NH3-assisted Si(NH2)2F-NHSiH3 + H2O reaction (aqueous Si–N cleavage, silicon nitride cluster model), 3 additional explicit H₂O, etchant at 1 mol L⁻¹, associative reaction path; LC-ωPBE-D3(BJ)/SMD//B3LYP-D4 (remark: this method missed its lab check; probably overstates the barrier, as another protonated group would leave first; another path, with a much lower barrier, may be taken instead; ωB97M-V's Si-N barriers are far below those from measured etch rates); Gibbs energy of activation at 25 °C taken as the largest increase from the reactants or any preceding minimum: 49.8 kJ mol⁻¹; log10 of the per-bond transition state theory rate in s⁻¹ at 25 °C in 1 M etchant: 4.1
reaction of H3O⁺(aq) with the SiCN model cluster Si(NH2)3-N(CH3)SiH3 that hydrolyzes the Si–N bond, extra explicit waters: 3, etchant: 1 M, mechanism: associative, path: alternative to the lowest found; LC-ωPBE-D3(BJ)/SMD//B3LYP-D4 (remark: this method missed its lab check; ωB97M-V's Si-N barriers are far below those from measured etch rates); Gibbs energy of activation at 25 °C taken as the largest increase from the reactants or any preceding minimum: 64.2 kJ mol⁻¹
neutral hydrolysis of the Si-O bond in the silicon oxynitride cluster model Si(NHSiH3)(OSiH3)(OH)-OSiH3 in water, associative reaction in pure water with 3 more waters included explicitly; LC-ωPBE-D3(BJ)/SMD//B3LYP-D4 (remark: this method missed its lab check); Gibbs energy of activation at 25 °C taken as the largest increase from the reactants or any preceding minimum: 81.0 kJ mol⁻¹; common logarithm of the transition-state theory (TST) rate per bond per second in pure water at 25 °C: -1.4
the aqueous cleavage of the Si-O bond of SiH(OH)2-OSiH3 (a cluster model of hydrogen silsesquioxane) by water, 3 further explicit waters, in pure water, associative path; LC-ωPBE-D3(BJ)/SMD//B3LYP-D4 (remark: this method missed its lab check); Gibbs energy of activation at 25 °C taken as the largest increase from the reactants or any preceding minimum: 81.3 kJ mol⁻¹; common logarithm of the transition-state theory (TST) rate per bond per second in pure water at 25 °C: -1.4
Ge-N cleavage by aqueous OH⁻ etchant on surface-oxidized Ge nitride (surface cluster model Ge(OH)3-NH2), 3 additional explicit H₂O, etchant at 1 mol L⁻¹, associative reaction path; ωB97M-V/SMD//B3LYP-D4 (remark: this method missed its lab check); Gibbs energy of activation at 25 °C taken as the largest increase from the reactants or any preceding minimum: 28.5 kJ mol⁻¹; log10 of the per-bond transition state theory rate in s⁻¹ at 25 °C in 1 M etchant: 7.8; log k2 (Eyring, per bond, k2 in M⁻¹ s⁻¹, 25 °C, infinite dilution): 7.9
F⁻-promoted aqueous Si-Si hydrolysis in Si(SiH3)2(OH)-SiH3 (Si cluster model), microsolvated by 3 additional H2O, c(etchant) = 1 mol/L, direct path without an adduct; LC-ωPBE-D3(BJ)/SMD//B3LYP-D4 (remark: this method missed its lab check); Gibbs energy of activation at 25 °C taken as the largest increase from the reactants or any preceding minimum: 102.0 kJ mol⁻¹; log10 of the per-bond transition state theory rate in s⁻¹ at 25 °C in 1 M etchant: -5.1
hydrolysis of the Ga–As bond in the GaAs cluster model Ga(OH)2(H2O)-AsH2 by H2O in aqueous solution, hydrolyzed in pure water, 3 more waters included explicitly; r2SCAN-D4/SMD//B3LYP-D4 (remark: this method missed its lab check; rough, as its top isn't a saddle; the metal has fewer neighbors than in many solids, so may react far more easily than its film; the metal may hold too few waters; ωB97M-V's barriers on metals are below measured ones); Gibbs energy of activation at 25 °C taken as the largest increase from the reactants or any preceding minimum: 102.1 kJ mol⁻¹; common logarithm of the transition-state theory (TST) rate per bond per second in pure water at 25 °C: -5.1
aqueous cleavage of the Ge-Ge bond of Ge(GeH3)(OH)2-GeH3 (a cluster model of germanium) by F⁻ with NH4⁺, direct mechanism without adduct formation, not the lowest-energy route found, 3 extra explicit waters, 1 mol L⁻¹ pre-associated etchant; ωB97M-V/SMD//B3LYP-D4 (remark: this method missed its lab check; ωB97M-V's barriers for Ge and SiGe are far above those from measured etch rates); Gibbs energy of activation at 25 °C taken as the largest increase from the reactants or any preceding minimum: 117.3 kJ mol⁻¹